Calculated properties

* wurtzite Al0.67Sc0.33N with Ca on 4.17% of the cation sites and O on 4.17% of the anion sites, stress-free, one quasi-random Al30Sc16Ca2N46O2 cell, single domain: DFT-r2SCAN (remark: not checked against measurements) elastic stiffness C11 295 GPa, elastic stiffness C12 150 GPa, elastic stiffness C13 129 GPa, elastic stiffness C33 186 GPa, elastic stiffness C44 102 GPa